First-principles data

| Compound | Method | net change in energy since the start [eV] |
|---|---|---|
| Si: silicon with 2 Pd and 1 H added, in charge state −1, structure 857d51 | r²SCAN | -0.35 |